Computed values

At the r2SCAN+rVV10 level, As2SeS2 [Pmn2_1, No. 31] shows a calculated density of 3.63 g/cm³, a signed distance to the hull of all other phases (positive above) of 22 meV atom⁻¹ and a cohesive energy of 3.14 eV/atom.
At the r2SCAN+U level, FePtO3 [R-3, No. 148] shows a calculated density of 8.94 g/cm³.
According to DFT-r2SCAN, HfZr2TiPt4 [Pm, No. 6] has a calculated density of 13.48 g/cm³, a signed distance to the hull of all other phases (positive above) of 26 meV atom⁻¹, a cohesive energy of 6.78 eV/atom and a Fermi-level density of states of 0.62 per eV per atom.
According to DFT-r2SCAN, TcAlGe [I4mm, No. 107] has a calculated density of 7.75 g/cm³, a signed distance to the hull of all other phases (positive above) of -91 meV atom⁻¹ and a cohesive energy of 5.04 eV/atom.
At the DFT-PBEsol level, Li2HfPt2Ag [P4/mmm, No. 123] shows a calculated density of 12.37 g/cm³, a signed distance to the hull of all other phases (positive above) of 23 meV atom⁻¹ and a Fermi-level density of states of 0.24 per eV per atom.
According to DFT-r2SCAN, LiPdTe2 [R-3m, No. 166] has a calculated density of 6.53 g/cm³, a signed distance to the hull of all other phases (positive above) of 160 meV atom⁻¹, a cohesive energy of 3.06 eV/atom and a Fermi-level density of states of 0.63 per eV per atom.
At the DFT-r2SCAN level, Pd2SeI2 [I4_1/amd, No. 141] shows a calculated density of 5.21 g/cm³ and a cohesive energy of 2.95 eV/atom.
At the DFT-r2SCAN level, Mg2Ta2V2O9 [P-3c1, No. 165] shows a calculated density of 6.65 g/cm³, a signed distance to the hull of all other phases (positive above) of 10 meV atom⁻¹ and a cohesive energy of 6.49 eV/atom.
According to r2SCAN+rVV10, Cs2AgAu [Fm-3m] has a calculated density of 6.14 g/cm³, a signed distance to the hull of all other phases (positive above) of 85 meV atom⁻¹ and a cohesive energy of 2.22 eV/atom.
At the r2SCAN+rVV10 level, Te4S [P3_221, No. 154] shows a calculated density of 5.63 g/cm³, a signed distance to the hull of all other phases (positive above) of 18 meV atom⁻¹ and a cohesive energy of 2.60 eV/atom.
According to r2SCAN+rVV10, GaAlSe3 [Cc, No. 9] has a calculated density of 4.49 g/cm³, a signed distance to the hull of all other phases (positive above) of 5 meV atom⁻¹ and a cohesive energy of 3.82 eV/atom.
According to DFT-r2SCAN, WTc4Si3 [I4/mcm, No. 140] has a calculated density of 10.13 g/cm³, a signed distance to the hull of all other phases (positive above) of 46 meV atom⁻¹, a cohesive energy of 6.25 eV/atom and a Fermi-level density of states of 0.79 per eV per atom.
At the DFT-r2SCAN level, V2Os6C [P-3m1] shows a calculated density of 18.09 g/cm³, a signed distance to the hull of all other phases (positive above) of 22 meV atom⁻¹, a cohesive energy of 7.50 eV/atom and a Fermi-level density of states of 0.54 per eV per atom.
According to DFT-r2SCAN, NiGaGe [F-43m] has a calculated density of 7.51 g/cm³, a signed distance to the hull of all other phases (positive above) of 30 meV atom⁻¹, a cohesive energy of 4.06 eV/atom and a Fermi-level density of states of 0.33 per eV per atom.
At the DFT-PBEsol level, Sr2Rh5B4 [Cmmm, No. 65] shows a calculated density of 7.88 g/cm³, a signed distance to the hull of all other phases (positive above) of 223 meV atom⁻¹ and a Fermi-level density of states of 0.31 per eV per atom.
According to DFT-r2SCAN, SrCuAl3 [I4mm, No. 107] has a calculated density of 3.81 g/cm³, a signed distance to the hull of all other phases (positive above) of 21 meV atom⁻¹, a cohesive energy of 3.59 eV/atom and a Fermi-level density of states of 0.34 per eV per atom.
At the DFT-r2SCAN level, AcGaO3 [R-3c, No. 167] shows a calculated density of 9.30 g/cm³, a signed distance to the hull of all other phases (positive above) of -46 meV atom⁻¹ and a cohesive energy of 5.94 eV/atom.
According to DFT-r2SCAN, SiB4O8 [C2] has a calculated density of 2.81 g/cm³, a signed distance to the hull of all other phases (positive above) of 54 meV atom⁻¹ and a cohesive energy of 6.61 eV/atom.
According to DFT-r2SCAN, Be2Ta3N4 [P6_3/mmc, No. 194] has a calculated density of 12.20 g/cm³, a signed distance to the hull of all other phases (positive above) of 237 meV atom⁻¹, a cohesive energy of 6.63 eV/atom and a Fermi-level density of states of 0.31 per eV per atom.
At the DFT-r2SCAN level, Ag2Be6GaAlO10 [P-3m1, No. 164] shows a calculated density of 5.06 g/cm³, a signed distance to the hull of all other phases (positive above) of 42 meV atom⁻¹ and a cohesive energy of 5.63 eV/atom.
At the r2SCAN+rVV10 level, NaCuAl2Te4 [P21/m] shows a calculated density of 4.51 g/cm³ and a cohesive energy of 3.38 eV/atom.
As measured, MoO3 (Pnma) has a density of 4.7 g/cm³ (given as relative density). According to r2SCAN+U, MoO3 [Ima2, No. 46] has a calculated density of 4.32 g/cm³.
According to DFT-r2SCAN, LaSeS [P2_1/c, No. 14] has a calculated density of 5.62 g/cm³, a signed distance to the hull of all other phases (positive above) of -15 meV atom⁻¹ and a cohesive energy of 5.24 eV/atom.
According to DFT-r2SCAN, Fe4CoPd [P3m1, No. 156] has a calculated density of 8.67 g/cm³, a signed distance to the hull of all other phases (positive above) of 80 meV atom⁻¹, a cohesive energy of 4.63 eV/atom and a Fermi-level density of states of 0.86 per eV per atom.
At the DFT-r2SCAN level, Sc3SeS2 [P-3m1, No. 164] shows a calculated density of 4.14 g/cm³, a signed distance to the hull of all other phases (positive above) of 46 meV atom⁻¹ and a Fermi-level density of states of 0.53 per eV per atom.
According to DFT-r2SCAN, Ni2GaAl2 [P-3m1, No. 164] has a calculated density of 5.91 g/cm³, a signed distance to the hull of all other phases (positive above) of 10 meV atom⁻¹, a cohesive energy of 4.43 eV/atom and a Fermi-level density of states of 0.25 per eV per atom.
At the DFT-r2SCAN level, BeSiO3 [Ibam, No. 72] shows a calculated density of 2.69 g/cm³, a signed distance to the hull of all other phases (positive above) of 28 meV atom⁻¹ and a cohesive energy of 6.38 eV/atom.
At the DFT-r2SCAN level, ZrMnFe4 [F-43m, No. 216] shows a calculated density of 7.42 g/cm³, a signed distance to the hull of all other phases (positive above) of 4 meV atom⁻¹, a cohesive energy of 4.71 eV/atom and a Fermi-level density of states of 0.87 per eV per atom.
At the r2SCAN+rVV10 level, BaCeSb2 [R-3m, No. 166] shows a calculated density of 5.89 g/cm³, a signed distance to the hull of all other phases (positive above) of 82 meV atom⁻¹ and a cohesive energy of 4.25 eV/atom.
Experimentally, MgO (Fm-3m) has a density of 3.58 g/cm³ (Irtran 5) and a cohesive energy of 242 kcal/mol (heat of vaporization). At the DFT-r2SCAN level, MgO [Fm-3m, No. 225] shows a calculated density of 3.60 g/cm³, a signed distance to the hull of all other phases (positive above) of -1570 meV atom⁻¹ and a cohesive energy of 5.25 eV/atom.
According to r2SCAN+U, Cu3Ta2O8 [P-1, No. 2] has a calculated density of 7.54 g/cm³ and a signed distance to the hull of all other phases (positive above) of 23 meV atom⁻¹.
According to DFT-r2SCAN, Ta3W2B12 [R-3m, No. 166] has a calculated density of 11.10 g/cm³, a signed distance to the hull of all other phases (positive above) of 44 meV atom⁻¹, a cohesive energy of 7.23 eV/atom and a Fermi-level density of states of 0.22 per eV per atom.